Calculated properties

crystal, system, method, q_Bader of the reacting Ti atom at the transition state [e], q_Bader of the reacting C atom at the transition state [e], q_Bader of the reacting S atom at the transition state [e]
TiN(100) (clean surface), "reaction C2H5S* → C2H5* + S* at a full inhibitor layer of diethyl disulfide (bound by Et2S2 → 2 C2H5S*; 2.8 per nm²), 1.78 nm² cell", r2SCAN+rVV10, 1.89, -0.18, -0.78